r2SCAN+SOC predicts that CuInGeSe4 (I-4, tetragonal) (remark: The undoped crystal's own electrons and holes change the coefficient by 10 μV/K or more up to 10¹⁸ per cm³ at 900 K, and the second set's often at heavier doping and lower temperature too. Those values hang on the gap, and on giving electrons and holes the same relaxation time. r2SCAN usually makes a gap too narrow. HSE06 gives these bands a gap of 1.64 eV) has a thermoelectric power of the undoped crystal at 600 K with density-of-states scattering of -837 μV/K and a thermoelectric power of the undoped crystal at 900 K with density-of-states scattering of -545 μV/K.
DFT (r2SCAN) gives NaHgPO4 (Cmcm, orthorhombic) a phonon free energy Fph(50 K) of 75 meV atom⁻¹, a phonon free energy Fph(100 K) of 72 meV atom⁻¹, a phonon free energy Fph(200 K) of 59 meV atom⁻¹, a phonon free energy Fph(298 K) of 39 meV atom⁻¹, a phonon free energy Fph(600 K) of -56 meV atom⁻¹ and a phonon free energy Fph(1000 K) of -235 meV atom⁻¹.